## Zn3GaO4 [I-42m], neutral Ga-on-Zn antisite (site 1 of 2), 32-atom cell, from the pure elements
HSE06 hybrid DFT results
remark: doubtful: it includes the strain energy of another functional's geometry
E_form: 1.0 eV

## Mg2Sc3Pd3 [No. 193], neutral scandium vacancy, 32-atom cell
HSE06 hybrid DFT results
DOS near E_F (about ±0.4 eV): 0.591 states/eV per atom

## (010) PdAu4Al surface [No. 38], 4.0 Å film
HISS+SOC results
work function φ: 4.9 eV

## LaNiN [No. 131], phosphorus-on-nitrogen substitution, 1 in 8
r2SCAN+rVV10 results
energy of substitution: 1.3 eV

## Cs2KI3, thin (11-20)-oriented layer, about 10 Å thick ({110} on the underlying cubic axes), with Tl for the outermost Cs
HSE06 hybrid DFT results
calculated direct gap E_g,dir: 3.981 eV

## CaCdC4N4S4 [No. 5]
HSEsol results
calculated band gap: 4.0 eV

## ThOI2 [No. 160], 2D slab, 1 layer
MACE-MPA-0+D3(BJ) (machine-learned potential) results
formation energy per atom: -2.5 eV per atom

## (110) Ru2NiCu surface [No. 123], 9.0 Å film
r2SCAN meta-GGA results
DOS near E_F (about ±0.2 eV): 1.336 states/eV per atom

## MoCoGa [No. 107]
r2SCAN meta-GGA results
cell length a: 2.799 Å
c-axis lattice parameter: 10.03 Å
crystal density: 9.497 g cm⁻³
nearest-neighbor distance averaged over all atoms: 2.496 Å
closest atom–atom distance: 2.458 Å

## ZrTi6Sb6 [No. 191], magnesium-on-titanium substitution, 1 in 12
r2SCAN+SOC results
DOS near E_F (about ±0.4 eV): 0.516 states/eV per atom

## (10-10) La3Pt2In3 surface [No. 189], 20.2 Å film
HSE06 hybrid DFT results
remark: doubtful
DOS near E_F (about ±0.2 eV): 0.546 states/eV per atom

## TiIr2RhAl4 [R-3m], Ga substituting for Al (8-fold site), 1 in 16
PET-OMat-S (machine-learned potential) results
remark: not the ground state
energy of substitution: 0.4 eV

## IrNi7 [No. 225], silver-on-nickel substitution (next to 2 Ir and 10 Ni), 1 in 28
DFT (PBEsol) results
cell length a: 7.093 Å
⟨d_NN⟩ (dopant site, 12-fold coordination): 2.572 Å
per-atom volume change ΔV/V_0: 1.805 %

## MgPb4Se5 [No. 12]
DFT-LDA results
remark: doubtful: it includes the strain energy of another functional's geometry
formation energy per atom: -0.7 eV per atom

## AuCu2 [I4/mmm], (110) surface, 4.3 Å film
EAM (force field) results
surface formation energy: 1.4 J/m^2

## sodium diselenide [No. 194]
DD-r2SCANH results
calculated maximum gap around the Fermi energy: 2.032 eV
calculated energy separation between the highest filled and lowest empty states: 2.032 eV

## (110) ScHfIrCo surface [No. 216], 4.5 Å film
BEEF-vdW results
work function φ: 4.0 eV

## Hf3ZrS6Se2 [No. 156], neutral zirconium-on-hafnium antisite defect (site 3 of 3), 36-atom cell, from the pure elements
rVV10 results
E_form: 0.0 eV

## Pt4Ni3Ga [I4/mmm], (100) surface, 7.7 Å film
HSE12s results
remark: doubtful: the cells may be in different spin or electronic states, so their differences needn't come from the stated change
DOS near E_F (about ±0.2 eV): 0.336 states/eV per atom
spin polarization ratio near the Fermi energy: -24.01 %
maximum spin magnetic moment on a single atom: 1.664 μ_B

## Ti6Co2NiPd3 [No. 65]
HSE06 hybrid DFT results
calculated band gap: 0.0 eV

## BeCdZn2S4 [Cm], P substituting for S (site 1 of 8), 1 in 16
TM results
remark: doubtful: it includes the strain energy of another functional's geometry
energy of substitution: 2.2 eV

## nickel monoaluminide [No. 156]
DFT-LDA results
DOS near E_F (about ±0.4 eV): 0.657 states/eV per atom

## cesium magnesium iodide [No. 194]
HSE06 hybrid DFT results
volume: 43 Å^3/atom

## SrSnS3 [R-3]
MS0 results
m_e*: 0.37 m_0

## AuF2 [Cmce]
rVV10 results
DOS near E_F (about ±0.4 eV): 0.461 states/eV per atom
Hill shear modulus: 10.69 GPa
VRH-averaged elastic modulus E: 29.65 GPa
ν (Hill average): 0.387

## NaCrF6 [Fm-3m], (001) surface, 4.1 Å film
SevenNet-l3i5 (machine-learned potential) results
surface formation energy: 0.1 J/m^2

## Rb2KAt3 [P-3m1]
r2SCAN meta-GGA results
calculated band gap: 3.6 eV

## ScPdAuAg [No. 119]
DFT (PBEsol) results
elastic stiffness coefficient c13: 118.1 GPa
elastic stiffness coefficient c33: 213.2 GPa
elastic stiffness coefficient c44: 74.74 GPa
ν (Hill average): 0.327
aggregate compressional wave velocity V_P: 4.391 km s⁻¹
aggregate shear-wave velocity V_S: 2.228 km s⁻¹

## B6As5Sb [Pm], Al substituting for B (site 6 of 6), 1 in 24
r2SCAN meta-GGA results
energy of substitution: 0.5 eV

## (110) Tl4ZrTe4 surface [No. 12], 8.1 Å film
HSE06 hybrid DFT results
surface formation energy: 0.3 J/m^2

## La5GaTe8 [No. 82], neutral tellurium vacancy (site 1 of 2), 28-atom cell, from the pure elements
MACE-MPA-0 (machine-learned potential) results
E_form: 2.3 eV

## Co2Ge [Pnma]
r2SCAN meta-GGA results
DOS near E_F (about ±0.4 eV): 0.771 states/eV per atom
spin polarization ratio near the Fermi energy: -43.89 %
maximum spin magnetic moment on a single atom: 1.177 μ_B